Simulation summary

When C3H10N2O3 [P21/c] is calculated with r²SCAN+rVV10, the number of electrons in occupied 2p states per N atom is 3.9 and the occupied N 2p band center relative to the valence band maximum is -5.83 eV.
We ran DFT (r2SCAN) on MnNiAs₄ [P2/m] and found that its number of electrons in occupied 4p states per As atom is 3.5 and its occupied As 4p band center relative to the Fermi level is -3.55 eV.
We ran r²SCAN+U on Cs₂PaNp₃O₁₂ [P1̄] and found that its number of electrons in occupied 5p states per Cs atom is 6.0, its occupied Cs 5p band center relative to the valence band maximum is -7.52 eV, its number of electrons in occupied 6d states per Pa atom is 1.6, its occupied Pa 6d band center relative to the valence band maximum is -3.62 eV, its number of electrons in occupied 5f states per Pa atom is 1.5 and its occupied Pa 5f band center relative to the valence band maximum is -2.30 eV.
When TaCrB₂ [Amm2] is calculated with DFT (r2SCAN), the number of electrons in occupied 5d states per Ta atom is 3.9, the occupied Ta 5d band center relative to the Fermi level is -3.91 eV, the number of electrons in occupied 3d states per Cr atom is 5.1, the occupied Cr 3d band center relative to the Fermi level is -2.64 eV, the number of electrons in occupied 2p states per B atom is 2.5 and the occupied B 2p band center relative to the Fermi level is -5.20 eV.
When VCuSb [I4/mmm] is calculated with DFT (r2SCAN), the number of electrons in occupied 3d states per V atom is 4.0, the occupied V 3d band center relative to the Fermi level is -1.88 eV, the number of electrons in occupied 3d states per Cu atom is 9.7, the occupied Cu 3d band center relative to the Fermi level is -3.40 eV, the number of electrons in occupied 5s states per Sb atom is 1.7 and the occupied Sb 5s band center relative to the Fermi level is -9.76 eV.
When NpRhIr2B2 [Cmmm] is calculated with DFT (r2SCAN), the number of electrons in occupied 6d states per Np atom is 2.4, the occupied Np 6d band center relative to the Fermi level is -3.41 eV, the number of electrons in occupied 5f states per Np atom is 4.1, the occupied Np 5f band center relative to the Fermi level is -1.01 eV, the number of electrons in occupied 4d states per Rh atom is 8.1 and the occupied Rh 4d band center relative to the Fermi level is -3.41 eV.
When ScGe [Pnma] is calculated with DFT (r2SCAN), the number of electrons in occupied 3d states per Sc atom is 1.9, the occupied Sc 3d band center relative to the Fermi level is -1.84 eV, the number of electrons in occupied 4s states per Ge atom is 1.4, the occupied Ge 4s band center relative to the Fermi level is -9.07 eV, the number of electrons in occupied 4p states per Ge atom is 3.1 and the occupied Ge 4p band center relative to the Fermi level is -3.14 eV.
We ran DFT (r2SCAN) on WAl [P4/nmm] and found that its number of electrons in occupied 5d states per W atom is 5.1, its occupied W 5d band center relative to the Fermi level is -2.41 eV, its number of electrons in occupied 3p states per Al atom is 2.2 and its occupied Al 3p band center relative to the Fermi level is -3.66 eV.